At the r2SCAN level, amorphous indium tin oxide (In:Sn = 9:1 in atomic ratio) with interstitial hydrogen (Sn–H–In bridge in charge state -1, Sn–H 1.86 Å, H–In 1.97 Å, min. H···O separation 2.44 Å) (remark: a learned potential made the glass; this method's wavenumbers just missed their lab check) shows a highest harmonic wavenumber of H of 1412 cm^-1 and a Bader charge of H of -0.44 e.
According to RPBE-D3//r2SCAN+rVV10, OH adsorbed on β-Si3N4(0001) with 6.0 OH and 6.0 NH per nm² (coverage 0.67 per nm², intact) (remark: not checked against measurements; a self-trapped state could be lower; the gap nearly closes, so it's sensitive to the cell and method; the surface is metastable, as it has a lower form; at best metastable, as a reacted form is lower in r2SCAN+rVV10) has a binding energy to the surface (negative if bound) of -1.13 eV.
According to transition-state theory on ωB97M-V//r2SCAN+rVV10, the reaction C3H9OSi* + H2O → C3H10OSi + OH* at a full inhibitor layer of (dimethylamino)trimethylsilane (bound by SiMe3(NMe2) + H* → SiC3H9* + C2H7N; 3.4 per nm²) on amorphous TiO2 with 4.1 OH/nm² (1.46 nm² slab cell, gas phase at 10 Pa) (remark: r2SCAN+rVV10 missed its lab check on layers' densities and losses; one patch of a glass that a learned potential made) has a base-10 logarithm of the per-site net rate in s⁻¹ at 150 °C, assuming no competing reactions of -3.9, a base-10 logarithm of the per-site net rate in s⁻¹ at 250 °C, assuming no competing reactions of -3.0, a base-10 logarithm of the per-site net rate in s⁻¹ at 350 °C, assuming no competing reactions of -2.4 and a base-10 logarithm of the per-site net rate in s⁻¹ at 450 °C, assuming no competing reactions of -1.9.
At the rev-vdW-DF2//r2SCAN+rVV10 level, a full inhibitor layer of dichlorodimethylsilane (bound by SiMe2Cl2 → SiC2H6* + 2 Cl*) on clean (110) facet of W (lateral cell area 1.48 nm², 2.0 molecules per square nanometre) (remark: r2SCAN+rVV10 missed its lab check on layers' densities and losses; its electronic state is in doubt) shows an average reaction energy per molecule of -3.09 eV and an energy change on re-adsorption of the most loosely bound inhibitor molecule of -2.94 eV.
According to r2SCAN, the N_O defect in melt-quenched amorphous InGaZnO4 (quench rate: 270 K/ps) (O site coordinated by one Ga (1.83 Å), one Zn (2.02 Å) and two In (2.14, 2.21 Å) in the pristine host) (remark: a learned potential made the glass; not checked against measurements, and a related check on crystals missed; a single hole may be bound too weakly; one site in one model) has an Ec − ε(+/0) of 1.25 eV, an Ec − ε(0/−) of 0.79 eV, an ε(+/0) − Ev of 0.26 eV and an ε(0/−) − Ev of 0.73 eV.
At the optB88-vdW//rev-vdW-DF2 level, SiI3N(C(CH3)(NCH(CH3)2))(CH(CH3)2)(ad) on the (110) face of CoSi2 ending in a mixed Co–Si layer (remark: the same calculation in rev-vdW-DF2 missed its lab check; a lower, chelated state may have been missed) shows a ΔE_ads (negative for stable adsorption) of -1.09 eV and a formation energy against CH4(g), NH3(g), SiH4(g), HI(g) and H2(g) of 2.82 eV.
At the rev-vdW-DF2//r2SCAN+rVV10 level, OH adsorbed on hydroxylated wurtzite ZnO(10-10), with 3.0 terminal OH, 3.0 bridging OH and 3.0 H2O per nm² (adsorbed as the whole molecule, 0.75 per square nanometre) (remark: not checked against measurements; the gap nearly closes, so it's sensitive to the cell and method; at best metastable, as a reacted form is lower in r2SCAN+rVV10) shows a binding energy to the surface (negative if bound) of -1.06 eV.
According to r2SCAN+rVV10, one Kr atom in FSG dielectric (SiOF) with [F] = 7 at.% (Si36F8O68) (static geometry at the minimum-energy site of one simulation cell, centre 2.99 Å from the closest atom of the guest-free glass, closest contact Kr···F = 3.12 Å) (remark: the glass is a bond-switching model) has a highest harmonic frequency of the guest (host atoms fixed) of 70 cm^-1, a 2nd highest harmonic frequency of the guest (host atoms fixed) of 50 cm^-1 and a harmonic wavenumber ν̃ of the 3rd highest guest mode in a rigid glass matrix of 20 cm^-1.
According to rev-vdW-DF2, Br atom transfer from adsorbed SiBr2Cl2 to the Si-terminated TaSi2(10-12) surface, leaving SiBrCl2* (remark: not checked against measurements) has a reaction energy with each species adsorbed separately of -1.32 eV.
At the r2SCAN+rVV10 level, Pca2₁ ZrO2 ((111) layer biaxially strained by +2%) shows a volume per cation of 34.68 Å^3, a ⟨δ_polar⟩ of the anions from fluorite sites of 0.263 angstrom and an average in-plane normal stress, (σ1 + σ2)/2, tension positive of 6.2 GPa.
According to HISS, Cr on Si's site in alpha-quartz SiO2 (space group P3221) (net spin 1 μB at charge +1 and 2 μB at charge 0) (remark: such barriers missed their lab check, and real ones can be far lower) has a height of the crossing point above the initial-state minimum in the configuration coordinate diagram, hole capture at q = 0 of 0.07 eV and a hole capture barrier from Marcus theory (initial charge state 0) of 0.05 eV.
According to PBEsol + Boltzmann transport with a constant mean free path, LiNi2P2 (space group I4/mmm) (at the r2SCAN equilibrium geometry) (remark: not checked against measurements) has a transverse ordinary magnetoresistance Δρ/ρ0 (three-axis mean, B × mean free path = 100 T·nm) of 1.1 %, a transverse ordinary magnetoresistance Δρ/ρ0 (three-axis mean, B × mean free path = 1000 T·nm) of 31 %, a longitudinal orbital MR (three-axis average, field × mean free path = 100 T nm) of 0.55 % and a longitudinal orbital MR (three-axis average, field × mean free path = 1000 T nm) of 16 %.
According to LAK on r2SCAN+rVV10 geometries, MoS2 (2H polytype, P63/mmc) containing 3.7×10²⁰ As atoms per cm³ on 1% of its S lattice sites (layered crystal in bulk form, neutral dopant superlattice, r2SCAN+rVV10 cell parameters of the undoped host, SOC excluded) (remark: not checked against measurements) has an energy of the VBM above the Fermi level for the undoped host at the same hole concentration, assuming rigid bands of 0.243 eV and a DOS at the Fermi level in the rigid-band approximation (undoped host, same hole density) of 2.3e+21 per eV per cm³.
At the r2SCAN+rVV10 level, the reaction O-H* + Hf(NMe2)4 → O-Hf(NMe2)3* + HNMe2 (Hf(NMe2)4 = tetrakis(dimethylamido)hafnium) at a full inhibitor layer of trichloro(propyl)silane (bound by Si(nPr)Cl3 + H* → SiC3H7Cl2* + HCl; 2.5 per nm²), less one molecule per cell, on amorphous HfO2 with 6.7 OH/nm² (surface cell area 1.19 nm²) (remark: not checked against measurements; a surface atom is drawn up, over an unknown barrier; from a constrained structure, not a true saddle; one patch of a glass that a learned potential made; the top may be a constrained point on the way into the layer) shows an ETS relative to the separated reactants of 0.20 eV, a ΔE‡ (from the adsorbed state) of 1.15 eV and a change in transition-state energy due to the inhibitor (inhibited − uninhibited, most favorable site on each) of 2.25 eV.
At the HSE06 level, an O vacancy near the interface of amorphous ZrO2 on amorphous SiO2 (2.7 Å into the amorphous ZrO2 from interface 1, total charge +1, reaction: H in the O vacancy → the vacancy + H on a nearby anion) (remark: one path at one site in one model; not checked against measurements) shows an activation energy of the forward reaction of 2.80 eV.
At the scalar-relativistic r2SCAN level, a pair of neutral Ti and Ru atoms in vacuum (spin-polarized (unrestricted), lowest state found) shows a number of excess majority-spin electrons at a distance of 0.25 Å of 0.00, a number of excess majority-spin electrons at a distance of 0.3 Å of 2, a number of excess majority-spin electrons at a distance of 0.35 Å of 2, a number of excess majority-spin electrons at a distance of 0.4 Å of 2, a number of excess majority-spin electrons at a distance of 0.6 Å of 2 and a number of excess majority-spin electrons at a distance of 0.7 Å of 0.00.
According to r2SCAN-D4//ωB97X-D3(BJ), the gas-phase dissociative ionization e⁻ + RhCp(C2Me2)(CO) → RhCp(C2Me2)⁺ + CO + 2 e⁻ (C2Me2: 2-butyne) (remark: not checked against measurements) has a 0 K thermochemical threshold energy of 8.34 eV.
At the PBE0-D3(BJ)//ωB97X-D3(BJ) level, the gas-phase ion-pair formation e⁻ + SeMe(NCO) → Se(NCO)⁻ + CH3⁺ + e⁻ (remark: not checked against measurements) shows a 0 K thermochemical threshold energy of 10.05 eV.
At the harmonic transition-state theory on rev-vdW-DF2 level, the elementary step HN(CH3)2* → N(CH3)2* + H* at the Al/Rh-terminated (110) surface of RhAl (remark: this method missed its lab check on barriers) shows a log10(k1/s⁻¹), forward step, T = 200 °C of 4.8, a log10(k1/s⁻¹), forward step, T = 300 °C of 6.3, a log10(k1/s⁻¹), forward step, T = 400 °C of 7.3, a 300 °C reverse rate constant per site at unit coverages, log10(k/s⁻¹) of 5.9 and a base-10 logarithm of the reactive sticking coefficient at 300 °C of -1.5.
At the ωB97M-V/C-PCM//B3LYP-D4 level, the water-induced splitting of the Si–N linkage of Si(NH2)2F-NHSiH3 (a molecular model of silicon nitride) in aqueous media (neat H₂O, associative path, 2 added explicit H₂O) (remark: this method missed its lab check; ωB97M-V's Si-N barriers are far below those from measured etch rates) shows a ΔG‡(25 °C, largest rise from reactants or any earlier minimum) of 69.2 kJ mol⁻¹ and a log10 of the per-bond transition state theory rate in s⁻¹ at 25 °C in pure H2O of 0.7.
At the r2SCAN level, vacancy-compensated Sc-doped ZrO2 (monoclinic, P21/c) with 6.25% Sc on cation sites and 1.56% vacancies on O sites (epitaxial constraint: polar phase (111), biaxial strain +1%, orientation of lowest energy for this phase, 1 SQS, Zr30Sc2O63) (remark: not checked against measurements) shows a shortest pseudocubic lattice parameter of 4.970 angstrom, a bpc (apc ≤ bpc ≤ cpc) of 5.124 angstrom and a longest cell edge in the pseudocubic setting of 5.327 angstrom.
According to r2SCAN+rVV10, the bismuth impurity occupying the lead site at a head-to-tail 90° domain wall parallel to (101) in the tetragonal phase of PbTiO3 (defect at (0, 0, 0) in the nonpolar prototype cell, charge +1, areal density on the wall of 1 per 89 Å²) (remark: not checked against measurements; the periodic cell distorts the wall's potential step; uncorrected for its images' field, which can attract the wall) has a defect–domain-wall binding energy (positive = attractive) of 0.073 eV and an absolute energy difference between the two domains of 0.001 eV.
At the scalar-relativistic Hartree-Fock level, a pair of neutral Fe and Bi atoms in vacuum (spin-polarized (unrestricted), lowest state found) (remark: unlike r2SCAN's) shows a number of excess majority-spin electrons at a distance of 1 Å of 3, a number of excess majority-spin electrons at a distance of 1.3 Å of 5, a number of excess majority-spin electrons at a distance of 1.4 Å of 5, a number of excess majority-spin electrons at a distance of 1.5 Å of 5, a number of excess majority-spin electrons at a distance of 1.6 Å of 5 and a number of excess majority-spin electrons at a distance of 1.8 Å of 3.
According to scalar-relativistic CCSD(T), a pair of neutral Ne and Tl atoms in vacuum (state: lowest found, energy reference: free atoms) (remark: not checked against measurements; lacks spin-orbit coupling, which matters here) has an interatomic potential at 2.6 Å of 0.181 eV, an interatomic potential at 2.8 Å of 0.075 eV and an interatomic potential at 3 Å of 0.025 eV.
At the HSE06 level, Al on Si's site next to interstitial Ni in diamond cubic Si (space group Fd-3m) (charge 0, spin 1/2, about Cs symmetry, nucleus: Si with 1 Ni at 2.32 Å and 4 Si at 2.35 to 2.45 Å, 2.32 Å from the atom with the most spin) (remark: the isotropic part lacks core polarization) shows a weakest principal silicon-29 hyperfine coupling of -1.55 MHz, a ²⁹Si principal hyperfine coupling constant (intermediate in magnitude) of -1.90 MHz and a ²⁹Si HF tensor principal value Aii (largest in magnitude) of -31.7 MHz.
At the r2SCAN+rVV10 level, antipolar o-Hf0.5Zr0.5O2 (Pbca) with Si substituted at 6.25% of the cation sites (epitaxial constraint: polar phase (001), biaxial strain -2%, orientation of lowest energy for this phase, 1 SQS, Hf15Zr15Si2O64) (remark: not checked against measurements) shows a shortest pseudocubic lattice parameter of 4.922 angstrom, a bpc (apc ≤ bpc ≤ cpc) of 5.095 angstrom and a longest cell edge in the pseudocubic setting of 5.188 angstrom.
According to RPBE + Boltzmann transport with electron-phonon scattering, RuAl2 (space group I4/mmm) (remark: the same calculation in r2SCAN missed its lab check; it has a gap, or nearly one, in some functional, so may be no metal) has a phonon-limited electrical resistivity along a at 295 K of 60.5 μΩ·cm, a phonon-limited electrical resistivity along c at 295 K of 30.2 μΩ·cm, an electron-phonon resistivity ρe-ph at 295 K (inverse of the orientationally averaged conductivity) of 45.4 μΩ·cm and an electron mean free path λ at 295 K, from the ρλ product and the phonon-limited resistivity of 33.4 nm.
At the LAK on r2SCAN geometries level, 3C-SiC (F-43m) with N on 3.12% of the C sites (1.5×10²¹ cm⁻³) (periodic array of neutral dopants, at the undoped r2SCAN lattice, no spin-orbit coupling) (remark: not checked against measurements) shows an energy of the lowest split conduction-band-edge level in the doped crystal relative to the undoped edge of -0.224 eV, an unfolded spectral weight of the lowest component of the split conduction band minimum of 33 %, a change in energy on doping of the second-lowest level arising from the conduction band edge splitting of -0.038 eV and an unfolding weight of the second CBM sublevel in order of increasing energy of 67 %.
According to ωB97M-V//ωB97X-D3(BJ), the gas-phase DEA reaction MoOClI + e⁻ → MoOCl + I⁻ (remark: not checked against measurements) has a 0 K thermochemical threshold energy of 0.06 eV.
At the LAK + Landauer transport level, the (10-14)[1-210] symmetric tilt grain boundary in hcp Ru (remark: the same calculation in r2SCAN missed its lab check) shows an area-specific resistance of 0.509 fΩ m², an average electron reflection coefficient of 47.3 % and an area-normalized Landauer conductance of 0.9276 ×10¹⁵ S/m².
At the HSE06 level, an O vacancy with added H near the interface of Al2O3 on Si(001) (0.2 Å into the amorphous Al2O3 from interface 1, the upper (001) face of Si against Al2O3) (remark: one site in one model; this method missed its lab check) shows a one third of the trace of the 29Si hyperfine tensor A, atom with the most spin, charge state 0 of -372.0 MHz.
According to r2SCAN ΔSCF on r2SCAN+rVV10 geometries, a C atom (bonded to O and Co, and to Rh of the surface; one of 2 alike) of intact adsorbed dicobalt hexacarbonyl tert-butylacetylene on uncovered (111) face of rhodium (adsorption density 1.01 nm⁻²) (remark: its lab check passed, but had no case like this; at best metastable, as a reacted form is lower) has a binding energy of the C 1s photoemission line (zero at the Fermi level, calibrated using one measured line) of 285.53 eV.